{"formula": "BeCuGaS3", "sg": "Cc", "xc": "MS1", "calculated bandgap energy [eV]": 2.0}